Compound & Space group & System & Theory & Remark & Result \\
\hline
trigonal NNb₂ & #162 & zinc replacing nitrogen (ZnN), the lowest of the inequivalent sites & RPBE on r2SCAN geometries & not checked against measurements & solution energy of Zn relative to bulk Zn and N₂ 5.76 eV \\
amorphous In-Ga oxide (In:Ga = 3:1) & - & In atom (bonded to 4 O; 3.06 Å from the defect) at an O vacancy (charge +2; the missing O was bonded to 2 In and 1 Ga; nearest metals Ga at 2.1 Å, In at 2.5 Å, In at 2.7 Å, In at 3.1 Å and In at 3.2 Å) & LAK on r2SCAN geometries & such values missed their lab check, which had only other elements; a learned potential made the glass & ¹¹⁵In C_Q -222 MHz \\
the reaction Cu(dmap)2* → Cu(dmap)* + dmap* on Al-terminated θ-CuAl2(001) precovered with 2.7 C2H5 per nm² & - & 1.83 nm² cell, dmap: 1-dimethylamino-2-propoxide & optB88-vdW//rev-vdW-DF2 & the same calculation in rev-vdW-DF2 missed its lab check on clean surfaces' barriers; the surface itself rearranges; an adsorbed state may be short-lived; the saddle has no imaginary mode on a rigid slab & intrinsic activation energy of the surface step, from the adsorbed reactant 0.03 eV \\
wurtzite AlN & - & antimony replacing nitrogen (SbN), charge +3, spin 3/2, about C3v symmetry, nucleus: Al with 4 N at 1.85 to 1.91 Å, 4.93 Å from the atom with the most spin, mean of 6 alike & hybrid DFT (HSE06) & the ground state is unsure & ²⁷Al quadrupolar coupling constant -5.28 MHz; EFG asymmetry parameter η 0.59; site spin magnetisation (Voronoi-cell integration) 0.007 electrons; p-orbital spin population in the atom's PAW sphere 0.004 electrons; d-orbital spin population in the atom's PAW sphere 0.002 electrons \\
a Ge vacancy near the interface of SiO2 on Ge(001) & - & 0.8 Å into the Ge from interface 1, at a site bonded to 2 Ge + 2 O & hybrid DFT (HSE06) & one site in one model; includes a wider rearrangement of the stack; the carrier is trapped on other atoms nearby; not converged with the cell's size; this method missed its lab check & (0/-1) charge transition level above the Ge VBM 0.30 eV; trap depth below the Ge conduction band, 0/-1 transition 0.36 eV; (0/-1) charge transition level above the a-SiO₂ VBM 3.69 eV; E_CBM(a-SiO₂) − ε(0/-1) 3.78 eV \\
initially bare Ge(100), with buckled dimers (p(2×2)), after adsorbing 9.4 I per nm² & - & reaction 1/2 I2(g) → I(surface), 1.28 nm² cell & HSE06//r2SCAN+rVV10 & r2SCAN+rVV10 missed its lab check on metals; a rebuilt layer, which a real surface needn't reach & mean differential reaction energy over the range from zero to this coverage -0.89 eV; mean reaction energy between 7.8 nm⁻² and this coverage -0.27 eV \\
elementary step AlI₂* + NiCl₂* → AlClI₂* + NiCl* on Al-terminated NiAl(100) & - & - & harmonic transition-state theory on r2SCAN+rVV10//rev-vdW-DF2 & the same calculation in rev-vdW-DF2 missed its lab check on barriers; an adsorbate has partly split & log10(kf/s⁻¹) at 200 °C, per site at unit coverages 8.9; log10(kf/s⁻¹) at 300 °C, per site at unit coverages 9.5; log10(kf/s⁻¹) at 400 °C, per site at unit coverages 10.0 \\
4H-CSi & #186 & rhenium replacing silicon (ReSi), 4H polytype, charge +1, spin 1, on the quasi-cubic site of Si, about C3v symmetry, nucleus: C with 4 Si at 1.87 to 1.89 Å, 4.38 Å from the atom with the most spin, mean of 6 alike & PBEsol on HSE06 geometries & - & ¹³C isotropic hyperfine parameter a_iso 1.43 MHz; ¹³C anisotropic hyperfine parameter b (A∥ = a + 2b) 0.41 MHz; site spin magnetisation (Voronoi-cell integration) 0.006 electrons \\
Re(0001) with 1.0×10¹⁴ Cl/cm² on its terrace & - & etch step *ReO3 + *Cl → ReO3Cl(g) (the Re is an adatom, and takes Cl from the terrace), 1.05 nm² cell & r2SCAN+rVV10 & not checked against measurements & E_rxn to the isolated products 4.53 eV; reaction energy, final state the adsorbed product in its most stable form found 1.03 eV; ΔE_des of the volatile product from its most stable adsorbed configuration located 3.50 eV \\
amorphous indium gallium zinc oxide with an atomic ratio of In:Ga:Zn = 2:1:1 & - & Zn atom (bonded to 5 O; 3.70 Å from the defect) at an O vacancy with one H 2.1 Å away (charge -1; as H on metal; the missing O was bonded to 2 In and 1 Ga; the metals nearest to the vacant site are Ga at 1.5 Å, In at 1.7 Å, In at 2.3 Å, Ga at 3.8 Å and In at 3.9 Å) & DFT (r2SCAN) & not checked against measurements; a learned potential made the glass; metals trap two of the electrons, and in HSE06 such forms are almost never as stable as charge +1; without the cell's charged background, about 0.2 eV higher per unit of positive charge; with the core hole its sign may differ & Zn 1s XPS binding energy shift (initial-state approximation) referenced to the mean of all Zn sites in the defect-free film -0.24 eV; change in the atom's initial-state Zn 1s binding energy on introducing the defect -0.20 eV \\
α-cristobalite SiO₂ (101) with silanol number αOH = 4.9 nm⁻² (single silanols) & - & C atom (in C6H18N3V; bonded to 3 H and N; one of 6 alike) of the adsorbed product of the step O-H* + V(NMe2)4 → O-V(NMe2)3* + HNMe2, coverage 0.61 per nm² & HSE06 ΔSCF on r2SCAN+rVV10 geometries & not checked against measurements; the product may have lower forms & C 1s BE shift from C with 4 bonded H neighbors in CH₄ vapor 0.15 eV \\
diamond cubic Si & Fd-3m & Au on Si's site next to interstitial vanadium (V, which isn't a vacancy), charge -1, spin 3/2, about C3v symmetry, nucleus: Au with 4 Si at 2.31 to 2.46 Å and 1 V at 2.61 Å, part of the defect, 2.61 Å from the atom with the most spin & DD-PBE0 on HSE06 geometries & transition-metal guests' couplings missed their lab check; sensitive to the k-mesh & ¹⁹⁷Au Fermi contact term a_iso 20.8 MHz; dipolar part T of the ¹⁹⁷Au hyperfine coupling (A∥ = a_iso + 2T) 1.30 MHz \\
1L WSe₂ covered by amorphous HfO₂ & - & O vacancy (charge +2; 4.2 Å into the amorphous HfO2 from the interface; nearest its centre are O at 1.1 Å, O at 1.9 Å and Hf at 2.0 Å) in a stack & PBEsol on HSE06+D3(BJ) geometries & atoms' shifts narrowly missed their lab check; one small model of the interface; atoms move off their sites & defect-induced initial-state O 1s core-level shift for one atom 2.5 Å from the defect center 0.29 eV; defect-induced initial-state O 1s core-level shift for one atom 2.9 Å from the defect center 0.12 eV; defect-induced O 1s XPS binding energy shift in the initial-state approximation for the one atom of the lower-valued of 2 types located 3.0 Å from the center of the defect 0.39 eV; initial-state ΔBE(O 1s) due to the defect (single atom, higher ΔBE of 2 site types 3.0 Å from defect center) 0.51 eV; defect-induced initial-state Hf 4f core-level shift for one atom 3.1 Å from the defect center 0.69 eV; defect-induced initial-state O 1s core-level shift for one atom 3.1 Å from the defect center -0.12 eV \\
cubic SrTiO₃ (Pm-3m) doped with H on 4.17% of the O sites (2.1×10²¹ cm⁻³) & - & periodic array of neutral dopants, at the undoped r2SCAN lattice, no spin-orbit coupling & LAK on r2SCAN geometries & the same calculation in HSE06 missed its lab check & optical effective mass for the same electron doping modeled by a rigid Fermi-level shift in the undoped host 0.818 mₑ; unscreened plasma energy Ep for an equal density of conduction electrons in the frozen band structure of the undoped crystal 1.88 eV \\
β-N₄Si₃ & - & hydrogen interstitial defect adjacent to a missing nitrogen atom (Hᵢ–v_N), on the N site with 3 Si neighbours at a mean 1.73 Å, net spin 1 μB at charge +1 and 0 μB at charge 0, in a metastable form at charge +1 & DFT (r2SCAN) & one charge is never the lowest (negative U); such energies were too low in their lab check & Eem^vert (e⁻ capture, initial q = +1) 3.11 eV; vertical absorption energy for exciting a valence band electron to the defect at charge +1 1.88 eV \\
the reaction Ir(cod)(Cp)* + O* → Ir(cyclo[CCH2CH2CHCHCH2CH2CH])(Cp)* + OH* on Ir(211) & - & cod: 1,5-cyclooctadiene & harmonic transition-state theory on r2SCAN+rVV10//rev-vdW-DF2 & the same calculation in rev-vdW-DF2 missed its lab check on barriers; the barrier may be far too high, as the path may not begin at the reactant's lowest pose & lg(k_rev/s⁻¹) at 300 °C, site-normalised, unit coverages -20.3 \\